{"compound": "A15 Ti₃Au", "system": "chromium substitutional on titanium, sublattice concentration 1/24", "method": "r2SCAN meta-GGA", "spin polarisation of the electronic states near the Fermi level [%]": -1.00, "max. atomic spin moment m_s [μ_B]": 2.930}
{"compound": "Co₃ZnGa₂", "space_group": "P4/mmm", "system": "aluminum substitutional on cobalt (next to 8 Ga), sublattice concentration 1/12", "method": "SOGGA", "spin polarisation of the electronic states near the Fermi level [%]": 0.94, "net spin magnetic moment per cell [μ_B]": 0.574, "max. atomic spin moment m_s [μ_B]": 0.358}
{"compound": "Pd3S2", "space_group": "R32", "system": "(10-11) surface, 8.7 Å film", "method": "r2SCAN meta-GGA", "surface energy γ [J/m²]": 0.61}
{"compound": "NaLaTl₂I₆", "space_group": "R3", "system": "zinc substitutional on sodium, sublattice concentration 1/4", "method": "r2SCAN meta-GGA", "net spin magnetic moment per cell [μ_B]": 1, "max. atomic spin moment m_s [μ_B]": 0.305}
{"compound": "Ba₂SiSe₂S₃", "space_group": "Cm", "method": "r2SCAN50", "theoretical band gap [eV]": 4.17}
{"compound": "Pd₁₃Si₂(100)", "space_group": "P1̄", "system": "film thickness 9.7 Å", "method": "MACE-MPA-0 (machine-learned potential)", "surface energy γ [J/m²]": 1.55}
{"compound": "GaMoO₄F(100)", "space_group": "P4/nmm", "system": "film thickness 6.8 Å", "method": "r2SCAN meta-GGA", "theoretical direct gap E_g,dir [eV]": 3.998}
{"compound": "Sc₂IrAl", "space_group": "Fm3̄m", "method": "r2SCAN meta-GGA", "density of states within about 0.4 eV of the Fermi energy [states/eV per atom]": 0.360}
{"compound": "AgNCO", "space_group": "P21/m", "system": "In substituting for Ag, 1 in 8", "method": "MS-PBEl", "remark": "doubtful: it includes the strain energy of another functional's geometry", "substitution energy E_sub [eV]": -0.40}
{"compound": "HfSn₃S₆Se₂", "space_group": "C2/m", "system": "bromine substitutional on sulfur (next to 3 Sn), sublattice concentration 1/12", "method": "HSE06 hybrid DFT", "theoretical largest gap near E_F [eV]": 0.848, "theoretical ε(lowest unoccupied) − ε(highest occupied) [eV]": 0.000}
{"compound": "manganese ditelluride", "space_group": "P3̄m1", "system": "aluminum substitutional on manganese, sublattice concentration 1/9", "method": "r2SCAN+rVV10", "density of states within about 0.4 eV of the Fermi energy [states/eV per atom]": 0.397, "spin polarisation of the electronic states near the Fermi level [%]": 52.36, "net spin magnetic moment per cell [μ_B]": 24.59, "max. atomic spin moment m_s [μ_B]": 3.748}
{"compound": "PbCdOCl₂", "space_group": "P2₁/c", "method": "SevenNet-0 (machine-learned potential)", "compression modulus [GPa]": 22}
{"compound": "Zr4CoAg", "space_group": "P4/mcc", "method": "GAM", "remark": "doubtful: it includes the strain energy of another functional's geometry", "formation energy per atom [eV/atom]": 0.03}
{"compound": "Pd2AgGa", "space_group": "P4/mmm", "system": "(110) surface, 6.2 Å film", "method": "r2SCAN meta-GGA", "surface energy γ [J/m²]": 1.16}
{"compound": "Sr2Cu6As5", "space_group": "I4/mmm", "method": "r2SCAN meta-GGA", "cell volume per atom [Å3/atom]": 17.9}
{"compound": "Ba₂Bi₂O₅", "space_group": "Pnma", "method": "DFT-LDA", "remark": "doubtful: it includes the strain energy of another functional's geometry", "formation energy per atom [eV/atom]": -2.15}